Computed values

## Rb2MgCdF6 [Fm-3m]
DFT (PBEsol) results
bulk modulus: 67 GPa

## ordered W0.6Mo0.4SSe [Cm, #8], two-dimensional crystal, 2-layer stack
HSE06+D3(BJ) results
calculated smallest direct gap: 1.979 eV
hole mass (harmonic mean over directions): 1.027 m_e

## AuCaAs [P63mc, #186], neutral As-on-Au antisite defect, 24-atom simulation cell, with respect to the elemental phases
PET-OMAD-S (machine-learned potential) results
formation energy: 1.29 eV

## AlLiSe2 [Pna21, #33], (010)-oriented surface, 12.4 Å thin film
HSEsol results
ionization potential: 6.89 eV

## Ta7Se12 [C2/m, #12], two-dimensional crystal, 2-layer stack
HSE06+D3(BJ) results
density of states within about 0.2 eV of the Fermi level: 0.343 states/eV per atom

## Cr2ZnC [R-3m]
r2SCAN meta-GGA results
formation energy: 0.13 eV per atom

## Al4Ni2CoIr [R-3m, #166], neutral Ni-on-Ir antisite defect, cell size N_atoms = 32
DFT (PBEsol) results
density of states within about 0.4 eV of the Fermi level: 0.539 states/eV per atom
spin polarisation near the Fermi level: -6.34 %
net spin moment of the cell: 2.192 μB
largest spin moment on one atom: 0.453 μB

## ordered Li2SiTe0.5Se2S0.5 [Cm, #8]
DFT (PBEsol) results
formation energy: -0.82 eV per atom

## BaPdGa6 [P4/mmm], Cu substituting for Pd, 1 in 4
HISS results
density of states within about 0.4 eV of the Fermi level: 0.232 states/eV per atom

## FeIn2Se4 [I-42m]
PET-OMat-S (machine-learned potential) results
shear modulus (Hill average): 15.11 GPa
Young's modulus (Hill average): 38.16 GPa
elastic constant C11: 39.81 GPa
elastic constant C12: 21.00 GPa
elastic constant C13: 20.98 GPa
elastic constant C33: 35.92 GPa

## Pt4YCa3 [I4/mmm, #139], neutral Y-on-Ca antisite defect (8-fold site), 32-atom simulation cell, with respect to the elemental phases
PET-OMat-S (machine-learned potential) results
formation energy: -1.04 eV

## rock-salt SrPo, (110)-oriented surface, 11.9 Å thin film
HSE06 hybrid DFT results
surface energy: 0.56 J/m²

## Zr2PtNi3Si4 [P-4m2], neutral Zr-on-Si antisite (site 2 of 3), 40-atom cell, from the pure elements
r2SCAN+rVV10 results
remark: doubtful: it includes the strain energy of another functional's geometry
formation energy: 2.15 eV

## IrHf2Si2 [Immm, #71], (100)-oriented surface, 5.6 Å thin film
HSE12+SOC results
remark: doubtful: it includes the strain energy of another functional's geometry
surface energy: 2.70 J/m²

## TeSe2, Po incorporated on the Te sublattice in a sheet, on 1 of 12 sublattice sites
r2SCAN meta-GGA results
electron affinity: 3.83 eV

## Cu3Ag [P4/mmm, #123], (110)-oriented surface, 11.4 Å thin film
HSE06 hybrid DFT results
work function: 4.20 eV

## PdRh5 [P4/mmm, #123], (110)-oriented surface, 3.8 Å thin film
r2SCAN meta-GGA results
mean distance to the nearest neighbour: 2.571 Å
distance between the film's outermost nuclei: 1.963 Å
shortest distance between two atoms: 2.542 Å

## In3Ga2As5 [C2], Te substituting for As (site 2 of 3), 1 in 15
r2SCAN meta-GGA results
lattice constant a: 13.29 Å
lattice constant b: 5.992 Å
lattice constant c: 9.450 Å
mean distance from the doped site to its 4 nearest neighbours: 2.842 Å
change in volume per atom: 2.811 %

## Bi2LaSb2 [Cmcm, #63], (001)-oriented surface, 4.7 Å thin film
DFT (PBEsol) results
mean distance to the nearest neighbour: 3.115 Å
distance between the film's outermost nuclei: 2.306 Å
shortest distance between two atoms: 3.098 Å

## magnetite (Fe3O4) [Fd-3m, #227], Br incorporated on the O sublattice, on 1 of 16 sublattice sites
r2SCAN meta-GGA results
density of states within about 0.4 eV of the Fermi level: 0.462 states/eV per atom
spin polarisation near the Fermi level: -99.81 %
net spin moment of the cell: 55 μB
largest spin moment on one atom: 3.973 μB

## In3Tl3Au6Ba2 [Pm, #6]
TM results
density of states within about 0.4 eV of the Fermi level: 0.380 states/eV per atom

## ordered In0.4Ga0.6P0.4Sb0.6 [Cm, #8]
HSE06 hybrid DFT results
lattice constant a: 14.13 Å
lattice constant b: 4.264 Å
lattice constant c: 10.38 Å
density: 5.261 g/cm³
mean distance to the nearest neighbour: 2.499 Å
β of the conventional cell: 119.1 °

## FeTaTi2 [I4/mmm, #139]
r2SCAN meta-GGA results
lattice constant a: 4.300 Å
lattice constant c: 13.42 Å
density: 8.901 g/cm³
mean distance to the nearest neighbour: 2.669 Å
mean distance from Ti to its 13 nearest neighbours: 2.896 Å

## Al6CuPt [Pmmm, #47]
EAM (force field) results
shear modulus (Hill average): 42.23 GPa
Young's modulus (Hill average): 109.9 GPa
Poisson's ratio (Hill average): 0.301

## Heusler GaCu2Sc [Fm-3m, #225], (110)-oriented surface, 6.5 Å thin film
WC results
density of states within about 0.2 eV of the Fermi level: 0.552 states/eV per atom

## Cu5Al2Si [I4/mmm]
r2SCAN+D4 results
volume: 12.2 Å³ per atom

## ordered Ta3W0.5Mo0.5 [I4/mmm, #139]
EAM (force field) results
elastic constant C44: 96.64 GPa
Poisson's ratio (Hill average): 0.333
longitudinal speed of sound in a polycrystal: 4.378 km/s
transverse speed of sound in a polycrystal: 2.190 km/s
elastic Debye temperature: 282.6 K

## TaYN2 [Pnma, #62]
r2SCAN meta-GGA results
lattice constant a: 5.652 Å
lattice constant b: 3.226 Å
lattice constant c: 11.01 Å

## AlKS2 [C2, #5], neutral K self-interstitial, 32-atom simulation cell, with respect to the elemental phases
BLYP results
remark: doubtful: it includes the strain energy of another functional's geometry
formation energy: 0.83 eV

## ordered InTe0.5Se0.5 [P-3m1, #164], two-dimensional crystal, 2-layer stack
HSE06+D3(BJ) results
ionization potential: 5.94 eV

## Sn3Pt2 [P63/mmc, #194]
r2SCAN+rVV10 results
density of states within about 0.4 eV of the Fermi level: 0.307 states/eV per atom

## ordered Cd0.8Zn0.2S0.2Te0.8 [R3m, #160], (11-20)-oriented surface, 6.6 Å thin film
HSE06 hybrid DFT results
calculated band gap: 2.31 eV